sodalite-type Al6Ca4O12S in I-43m, #217
functional: DFT (r2SCAN)
Ca root mean square displacement (1D RMSD) at 0 K: 0.052 angstrom
Al root mean square displacement (1D RMSD) at 0 K: 0.045 angstrom
O root mean square displacement (1D RMSD) at 0 K: 0.061 angstrom
S root mean square displacement (1D RMSD) at 0 K: 0.057 angstrom

Cr4V2O9 in P-3c1
functional: r2SCAN+U
Cr root mean square displacement (1D RMSD) at 0 K: 0.036 angstrom
V root mean square displacement (1D RMSD) at 0 K: 0.036 angstrom
O root mean square displacement (1D RMSD) at 0 K: 0.051 angstrom

Zn3(AsO4)2·4H2O in P-1
functional: DFT (r2SCAN)
Zn root mean square displacement (1D RMSD) at 0 K: 0.046 angstrom
H root mean square displacement (1D RMSD) at 0 K: 0.137 angstrom
As root mean square displacement (1D RMSD) at 0 K: 0.037 angstrom
O root mean square displacement (1D RMSD) at 0 K: 0.064 angstrom

PdCuO2 in Pmna, #53
functional: DFT (r2SCAN)
Cu root mean square displacement (1D RMSD) at 0 K: 0.040 angstrom
Pd root mean square displacement (1D RMSD) at 0 K: 0.033 angstrom
O root mean square displacement (1D RMSD) at 0 K: 0.051 angstrom